DFT results

With PBEsol, we obtain for VSnO4 in I41md, tetragonal a B0 of 213 GPa. With MACE-MPA-0 (machine-learned potential), we obtain for Mg2HgSe3 in Cc a B0 of 43 GPa. With MACE-MPA-0 (machine-learned potential), we obtain for TiWMo4Cr2C8 in Fmm2, orthorhombic a B0 of 337 GPa. With PBEsol, we obtain for CrGeO4 in I41md, tetragonal a B0 of 248 GPa. With PBEsol, we obtain for Y5Bi4Se in I4/m a B0 of 63 GPa. With PBEsol, we obtain for AuAlS2 in C2/m a B0 of 86 GPa. With PET-OMAD-S (machine-learned potential), we obtain for Zr8OsRu in P-1, triclinic a B0 of 104 GPa. With PBEsol, we obtain for InAl2B2As5 in Cm, monoclinic a B0 of 82 GPa. Calculations on Co4Zn in I4/m, tetragonal with MACE-MPA-0 (machine-learned potential) yield a B0 of 171 GPa. Calculations on Zn2Si2As3P in C2 with PBEsol yield a B0 of 79 GPa. Calculations on CdCoO2 in P4/mmm, tetragonal with PET-OMat-S (machine-learned potential) yield a B0 of 143 GPa. Calculations on Zn2SiGeP3Sb in P1, triclinic with LDA yield a B0 of 82 GPa.